Simulation summary

1. WOBr4 (space group I4): optPBE-vdW energy of formation -1.21 eV per atom [observed: formation enthalpy = -130.1 kcal/mol (298 K)]
2. ordered Ba1.5Sr0.5RhO4 (space group P-3m1, No. 164): MS-PBEl (remark: doubtful: it includes the strain energy of another functional's geometry) energy of formation -1.69 eV per atom
3. Ba2CoAgN (space group P4/mmm, No. 123): DFT-LDA energy of formation -0.52 eV per atom
4. Au2PdIn (space group I4/mmm, No. 139): GGA-PBEsol energy of formation -0.28 eV per atom
5. SrTaO3 (space group I4/mcm, No. 140): SevenNet-0 (machine-learned potential) energy of formation -2.89 eV per atom
6. ScAl2BN4 (space group P2/m, No. 10): RPA@r²SCAN energy of formation -0.82 eV per atom
7. Bi3SbSe3 (space group P21/m): GGA-PBEsol energy of formation -0.20 eV per atom
8. ordered Hf0.5Zr0.5Si0.5Ge0.5 (space group P21/m, No. 11): PBEsol+SOC (remark: doubtful: it includes the strain energy of another functional's geometry) energy of formation -0.88 eV per atom
9. Hf2Zr2S5Te3 (space group Pm): HSE06+D3(BJ) (remark: doubtful: it includes the strain energy of another functional's geometry) energy of formation -1.50 eV per atom
10. Pt3Ag5 (space group Cmmm, No. 65): OFR2 (remark: doubtful: it includes the strain energy of another functional's geometry) energy of formation 0.02 eV per atom
11. IrSn2 (space group I4/mcm, No. 140): GGA-PBEsol energy of formation -0.27 eV per atom
12. Ca2Co2Cu (space group Immm, No. 71): rMS-RPBEl (remark: doubtful: it includes the strain energy of another functional's geometry) energy of formation 0.21 eV per atom
13. YGaSiGe (space group P4/mmm): r²SCAN+SOC energy of formation -0.36 eV per atom
14. Ba2Na2Te2Se (space group C2/m, No. 12): PET-OMat-S (machine-learned potential) energy of formation -1.41 eV per atom
15. Ti6GeSb (space group Pm-3): MACE-MPA-0 (machine-learned potential) energy of formation -0.40 eV per atom
16. Ga4SnSb2Te (space group Fmm2, No. 42): HSE energy of formation -0.21 eV per atom
17. Hf3Fe4Al (space group R-3m, No. 166): GGA-PBEsol energy of formation -0.37 eV per atom
18. ordered PbCd0.5Zn0.5OS (space group P3m1, No. 156): DFT-LDA energy of formation -1.03 eV per atom
19. Fe3Al2B2 (space group Cmmm, No. 65): GGA-PBEsol energy of formation -0.45 eV per atom
20. MgPbZn2Se2S2 (space group Cm): HSE energy of formation -0.84 eV per atom
21. TiFe2B4 (space group Immm): SCAN+rVV10 (remark: doubtful: it includes the strain energy of another functional's geometry) energy of formation -0.60 eV per atom
22. Zn5HgSe3Te3 (space group P3m1, No. 156): SevenNet-l3i5 (machine-learned potential) energy of formation -0.49 eV per atom
23. PdCu2Si (space group P4/mmm): WC (remark: doubtful: it includes the strain energy of another functional's geometry) energy of formation -0.23 eV per atom
24. DyCu2Si2 (space group I4/mmm, No. 139): GGA-PBEsol energy of formation -0.64 eV per atom
25. Ta3MoC4 (space group I4/mmm, No. 139): GGA-PBEsol energy of formation -0.49 eV per atom
26. Ti4MoGeSi2 (space group Imm2): OFR2 (remark: doubtful: it includes the strain energy of another functional's geometry) energy of formation -0.43 eV per atom
27. CaNi2Ga (space group P63/mmc, No. 194): GGA-PBEsol energy of formation -0.38 eV per atom
28. ordered Zn0.5Cd0.5O2 (space group P21/c, No. 14): PBEsol+D3(BJ) (remark: doubtful: it includes the strain energy of another functional's geometry) energy of formation -0.67 eV per atom
29. MnSe2 (space group P-3m1, No. 164): RPA@PBEsol (remark: doubtful: it includes the strain energy of another functional's geometry) energy of formation -0.57 eV per atom [observed: MnSe2 (Pa-3): formation enthalpy = -180.5 kJ/mol (single crystal, 298.15 K, recalculated from 630-760 K with estimated heat capacity, emf)]
30. LaCo3CuC (space group P6/mmm, No. 191): r²SCAN energy of formation -0.07 eV per atom
31. Ni4CoSn (space group C2/m): GGA-PBEsol energy of formation -0.08 eV per atom
32. LaZnGa (space group Ima2, No. 46): r²SCAN energy of formation -0.60 eV per atom